| crystal | symmetry | case | lab value | functional | remark | result |
|---|---|---|---|---|---|---|
| indium phosphide (InP) | - | (110) slab, 10.4 Å film | bulk InP (zinc blende, F-43m): band gap = 1.34 eV (300 K) | HSE06@PBE | - | theoretical band gap 1.7 eV |
| Sn₂SO₃ | R-3m | neutral V_{Sn} (6-fold site), 24-atom cell, from the pure elements | - | r2SCAN meta-GGA | - | formation energy E_f 10.1 eV |
| PbSbO₂Cl | Cmcm | (100) slab, 8.5 Å film | - | DFT (PBE) | - | ionization energy 5.8 eV |
| wollastonite (CaSiO3) | P-1 | B substituting for Si (site 2 of 3), 1 in 6 | - | HSE06@PBE | - | theoretical maximum gap around the Fermi energy 4.449 eV; theoretical occupied-unoccupied gap 2.213 eV; M_tot per cell 1 Bohr magnetons; maximum site-projected spin moment 0.303 Bohr magnetons |
| BiTeI | P3m1 | freestanding sheet, 1 layer | - | HSE06@PBE | doubtful | electron affinity 4.2 eV |
| magnesium cadmium zinc oxide (Mg₂CdZnO₄) | P4/mmm | neutral Fᵢ, 32-atom cell | - | HSE03 | - | theoretical maximum gap around the Fermi energy 1.951 eV; theoretical occupied-unoccupied gap 0.000 eV; maximum site-projected spin moment 0.159 Bohr magnetons |
| HfC | - | (001) film, about 12 Å thick, with Zr for the outermost Hf | - | DFT (PBE) | - | work function 4.0 eV |
| ordered W₀.₅Mo₀.₅Te₂ | - | freestanding sheet | - | WC | - | work function 4.5 eV |
| Li6VBr8 | I4/mmm | S substituting for Br (6-fold site), 1 in 16 | - | DFT-LDA | - | a-axis length 7.489 angstrom; c 10.64 angstrom; mean dopant–neighbour distance over the 6 closest atoms 2.366 angstrom; change in cell volume per atom -0.364 % |
| 4H-ZnS | P6₃mc | (10-10) slab, 6.7 Å film | ZnS (phase not stated): electron affinity = 3.82 eV (300 K) | PBEsol+D3 | - | electron affinity 4.0 eV |
| lithium hafnium fluoride (Li₂HfF₆) | P-31m | (10-10) slab, 8.6 Å film | - | DFT (PBEsol) | - | electron affinity 1.1 eV |
| In₂GaPAs₂ | Imm2 | (100) slab, 4.2 Å film | - | DFT (PBE) | - | ionization energy 5.2 eV |
| manganese bismuth telluride (MnBi₂Te₄) | R-3m | freestanding sheet, 1 layer | - | PBE+D3(BJ) | - | CBM effective mass 0.71 m₀ |
| CdPbSeTe | P3m1 | (11-20) surface, 4.6 Å film | - | HSEsol | - | theoretical band gap 2.5 eV |
| In₂AlPAs₂ | Cm | - | - | DFT-LDA | - | shortest interatomic distance 2.348 angstrom |
| zinc-blende Si₀.₅Ge₀.₅ | - | (110) slab, 7.9 Å film, hydrogen-capped | Si0.5Ge0.5 (alloy, amorphous): optical gap = 1.45 eV (film, hydrogenated a-Si,Ge:H, about 50 at.% Ge, glow discharge, Tauc plot) | HSE06 hybrid DFT | - | theoretical band gap 1.9 eV |
| Ti₅C₂N₃ | C2/m | (100) slab, 13.4 Å film | - | DFT (PBEsol) | doubtful: the k-mesh, or the interpolation on it, may be too coarse | DOS near E_F (about ±0.2 eV) 0.311 states/eV per atom |
| wurtzite ZnSe | P6₃mc | (11-20) slab, 11.9 Å film | ZnSe (F-43m): surface energy = 0.6 J/m² ((110) face, fracture energy, fracture experiments) | DFT (PBEsol) | - | surface energy γ 0.4 J/m^2 |
| MnFe2 | Cmmm | - | - | PET-OMat-S (machine-learned potential) | - | incompressibility 175 GPa |
| ordered Mg₀.₇₅Zn₀.₂₅O | R-3m | - | - | AM05 | - | theoretical direct band gap 3.350 eV |
| intermetallic CoPdNi | P3m1 | - | - | vdW-DF2 | - | DOS near E_F (about ±0.2 eV) 1.165 states/eV per atom; avg. Fermi velocity v_F 3.086 10⁵ m/s; near-E_F spin polarization -73.54 %; maximum site-projected spin moment 1.795 Bohr magnetons |
| magnesium chromium zinc oxide (Mg₆CrZnO₈) | P4/mmm | - | - | HSEsol | - | maximum site-projected spin moment 3.129 Bohr magnetons |
| ordered W₀.₂₅Mo₀.₇₅S₂ | Pm | freestanding sheet, 2 layers | - | HSE06@PBE | - | theoretical direct band gap 2.073 eV |
| alpha-WSi₂ | - | (001) slab, 15.6 Å film | WSi2 (I4/mmm): work function = 4.7 eV (approximate mid-value of reported values) | DFT-LDA | - | work function 4.6 eV |
| c-BN | - | (110) slab, 8.9 Å film | BN (cubic, F-43m): electron affinity = -0.3 eV | RPBE | - | electron affinity 4.2 eV |
| Li2AgBi | F-43m | - | - | LAK | - | DOS near E_F (about ±0.4 eV) 0.051 states/eV per atom |
| Nb₂WCN₂ | P3m1 | neutral Oᵢ, 24-atom cell, from the pure elements | - | DFT (PBEsol) | - | formation energy E_f 3.6 eV |
| intermetallic PdAuCuSn₂ | P3m1 | (11-20) slab, 4.4 Å film | - | PET-OMAD-S (machine-learned potential) | - | surface energy γ 0.8 J/m^2 |
| ZrTa4C5 | C2/m | Mo substituting for Ta (site 2 of 2), 1 in 12 | - | DFT (PBE) | doubtful: it includes the strain energy of another functional's geometry | energy of substitution 1.5 eV |
| niobium tungsten carbide (NbWC₂) | P-6m2 | neutral V_{Nb}, 32-atom cell | - | DFT (PBEsol) | - | DOS near E_F (about ±0.4 eV) 0.229 states/eV per atom |
| Nb₂CN | C2/m | (010) slab, 6.3 Å film | - | DFT (PBE) | - | theoretical band gap 0.0 eV |
| Sn2SiGeO8 | Imm2 | - | - | PBE0@PBE | - | theoretical band gap 4.2 eV |